crystal & space group & functional & volume per atom [A^3/atom] \\
\hline
Ti$_3$Au$_5$ & P4/mmm, No. 123 & r2SCAN & 17.0 \\